{"compound": "Mo₂SSe₃", "system": "nanosheet, uniaxial strain of +1% in the sheet plane, transverse to the shortest primitive vector", "method": "PBE+rVV10L", "remark": "doubtful", "electron affinity (EA) [eV]": 3.83}